Calculated properties

According to HSE12s, tetragonal NiCo₂In₃ (P4/mmm) (remark: doubtful) has a lowest optical phonon frequency at Γ (imaginary shown as negative) of 67.91 cm-1.
At the BEEF-vdW level, hexagonal BaPd₃Ga₂ (P6/mmm) shows a lowest optical phonon frequency at Γ (imaginary shown as negative) of 39.71 cm-1.
According to r2SCAN meta-GGA, monoclinic Li₂In₂S₃Se (C2) has a lowest optical phonon frequency at Γ (imaginary shown as negative) of 80.41 cm-1.
According to DFT (PBEsol), cubic Ba₂SrSO₆ (Fm3̄m) (pressure: 4.5 GPa) has a lowest optical phonon frequency at Γ (imaginary shown as negative) of 120.7 cm-1, an average ε_∞ of 4.217, a mean long-wavelength refractive index of 2.054 and a signed birefringence (n_ε − n_ω) of 0.000.
According to MACE-MPA-0 (machine-learned potential), tetragonal Ag₂CdGeS₄ (I4̄) (+1.5% isotropic strain within the (001) plane) has a lowest optical phonon frequency at Γ (imaginary shown as negative) of 33.12 cm-1.
According to Stillinger-Weber (force field), Zn5S2SeTe2 (R3m) (+1% uniaxial strain along [1-100]) has a lowest optical phonon frequency at Γ (imaginary shown as negative) of 42.53 cm-1.
According to PET-OMat-S (machine-learned potential), HfZr2Au (P4/mmm) has a lowest optical phonon frequency at Γ (imaginary shown as negative) of 72.14 cm-1.
At the PET-OMAD-S (machine-learned potential) level, orthorhombic Rh₅Mg (Cmmm) shows a lowest optical phonon frequency at Γ (imaginary shown as negative) of 142.5 cm-1.
According to r2SCAN meta-GGA, monoclinic HgZnCdSe₃ (Cc) (uniaxial strain ∥ [010]: -2%) has a lowest optical phonon frequency at Γ (imaginary shown as negative) of 25.89 cm-1.
At the PET-MAD-S 1.6 (machine-learned potential) level, cubic MgZn₃Se₄ (P4̄3m) shows a lowest optical phonon frequency at Γ (imaginary shown as negative) of 72.67 cm-1.
At the MACE-MPA-0 (machine-learned potential) level, monoclinic Y₃LuB₄ (Cm) (+0.8% isotropic strain within the (001) plane) shows a lowest optical phonon frequency at Γ (imaginary shown as negative) of 80.70 cm-1.
At the r2SCAN meta-GGA level, trigonal Li₃ScAs₂ (P3̄m1) shows a lowest optical phonon frequency at Γ (imaginary shown as negative) of 135.1 cm-1.
At the DFT (PBEsol) level, tetragonal Cd₂Zn₃Te₅ (I4̄m2) shows a lowest optical phonon frequency at Γ (imaginary shown as negative) of 32.00 cm-1.
At the vdW-DF3-opt2 level, trigonal SrMg₂F₆ (P3̄1m) shows a lowest optical phonon frequency at Γ (imaginary shown as negative) of 104.6 cm-1.
At the DFT (PBEsol) level, tetragonal AgInCl₄ (I4̄) (pressure: 3 GPa) shows a lowest optical phonon frequency at Γ (imaginary shown as negative) of 34.78 cm-1.
At the r2SCAN meta-GGA level, trigonal KCdSbCl₆ (P312) shows a lowest optical phonon frequency at Γ (imaginary shown as negative) of 26.55 cm-1, an average ε_∞ of 3.090, a mean long-wavelength refractive index of 1.758 and a signed birefringence (n_ε − n_ω) of -0.161.
According to PET-MAD-S 1.6 (machine-learned potential), rhombohedral K₂PbGeBr₆ (R3) (pressure: 1.5 GPa) has a lowest optical phonon frequency at Γ (imaginary shown as negative) of 28.99 cm-1.
At the DFT-LDA level, trigonal Tl₂Ga₂S₃Te (P3m1) shows a lowest optical phonon frequency at Γ (imaginary shown as negative) of 14.81 cm-1.
At the r2SCAN meta-GGA level, LiNbO3-type ZnGeO₃ (R3c) shows a lowest optical phonon frequency at Γ (imaginary shown as negative) of 125.9 cm-1, a directionally averaged lattice thermal conductivity κ_L at 300 K of 10.70 W/m-K, an in-plane (⊥ c) lattice thermal conductivity at 300 K of 10.52 W/m-K, a c-axis component of the lattice thermal conductivity tensor at 300 K of 11.05 W/m-K and a κ_l,avg (300 K, no isotope scattering) of 10.91 W/m-K.
According to PET-MAD-S 1.6 (machine-learned potential), SrNiBr6 (R-3m) has a lowest optical phonon frequency at Γ (imaginary shown as negative) of -30.40 cm-1.
At the DFT (PBEsol) level, Y2IrIn (P4/mmm) shows a lowest optical phonon frequency at Γ (imaginary shown as negative) of 78.96 cm-1.
At the MEAM (force field) level, D022 VPt₃ shows a lowest optical phonon frequency at Γ (imaginary shown as negative) of 126.6 cm-1.
According to MACE-MPA-0 (machine-learned potential), monoclinic Ba₂CdAl₂O₆ (C2/m) has a lowest optical phonon frequency at Γ (imaginary shown as negative) of -83.28 cm-1.
According to DFT (PBEsol), tetragonal NaLi₂VO₄ (I4̄2m) has a lowest optical phonon frequency at Γ (imaginary shown as negative) of 132.2 cm-1, an average ε_∞ of 3.206 and a mean long-wavelength refractive index of 1.790.
According to DFT (PBEsol), trigonal Pb₄Cd₂Se₅Te (P3̄m1) (+0.75% isotropic strain within the (0001) plane) has a lowest optical phonon frequency at Γ (imaginary shown as negative) of 28.12 cm-1.
At the DFT (PBEsol) level, orthorhombic Pb₂SnS₃ (Imm2) shows a lowest optical phonon frequency at Γ (imaginary shown as negative) of 38.74 cm-1.
According to DFT (PBEsol), tetragonal RhPdZnAl (P4mm) (pressure: 3 GPa) has a lowest optical phonon frequency at Γ (imaginary shown as negative) of 130.8 cm-1.
At the HISS level, Au2Pt (Immm) (on the lattice of Rh2Pt) shows a lowest optical phonon frequency at Γ (imaginary shown as negative) of 129.1 cm-1.
At the PET-OMat-S (machine-learned potential) level, tetragonal Sc₂MoZn₅ (I4mm) shows a lowest optical phonon frequency at Γ (imaginary shown as negative) of 53.02 cm-1.
According to DFT (PBEsol), rhombohedral NaAlS₂ (R3m) has a lowest optical phonon frequency at Γ (imaginary shown as negative) of 129.6 cm-1, an average ε_∞ of 5.322, a mean long-wavelength refractive index of 2.307 and a signed birefringence (n_ε − n_ω) of -0.264.
According to DFT (PBEsol), orthorhombic RuPdCuGa (Pmmm) has a lowest optical phonon frequency at Γ (imaginary shown as negative) of 86.82 cm-1, an EPC constant λ of 0.298 and an electronic mean free path ℓ at 300 K of 7.545 nm.
At the HISS level, rhombohedral Sr₂BiSbO₆ (R3̄) shows a lowest optical phonon frequency at Γ (imaginary shown as negative) of 72.43 cm-1.